Calculated properties

At the r²SCAN level, Cu$_{3}$SbSe$_{3}$ [Pnma, orthorhombic] shows an elastic stiffness constant C$_{44}$ of 23.3 GPa, an elastic stiffness constant C$_{55}$ of 18.6 GPa and an elastic stiffness constant C$_{66}$ of 25.1 GPa.
According to r²SCAN, Bi(SeO$_{3}$)Cl [P2$_{1}$2$_{1}$2$_{1}$, orthorhombic] has an elastic stiffness constant C$_{11}$ of 22.8 GPa, an elastic stiffness constant C$_{12}$ of 11.8 GPa, an elastic stiffness constant C$_{13}$ of 20.0 GPa, an elastic stiffness constant C$_{22}$ of 67.8 GPa, an elastic stiffness constant C$_{23}$ of 17.1 GPa and an elastic stiffness constant C$_{33}$ of 49.6 GPa.